{"formula": "beta-Ga2O3", "sg": "C2/m", "case": "interstitial C, charge +1, spin 1/2, about C1 symmetry, nucleus: Ga with 6 O at 1.92 to 2.07 Å, 2.68 Å from the atom with the most spin", "xc": "DD-PBE0 on HSE06 geometries", "remark": "this charge is never the stable one", "e²qQ/h for ⁶⁹Ga [MHz]": -13.8, "spin density integrated over the atom's Voronoi cell [electrons]": 0.013}
{"formula": "wurtzite GaN", "sg": "#186", "case": "fluorine dopant on a nitrogen site next to a fluorine dopant on a nitrogen site, charge +1, spin 1/2, about C1 symmetry, nucleus: Ga with 3 N at 1.93 to 1.96 Å, 3.09 Å from the atom with the most spin", "xc": "PBEsol on HSE06 geometries", "remark": "this charge is never the stable one", "e²qQ/h for ⁶⁹Ga [MHz]": 46.4, "spin density integrated over the atom's Voronoi cell [electrons]": 0.123}